DFT results

According to r2SCAN, the Sn_{Ga} defect (site 2 of 2) in MgScIr4Ga2 (P4/mmm) (25% Sn doping) has a mean density of states in a window of roughly ±0.4 eV centred on EF of 0.147 states/eV per atom.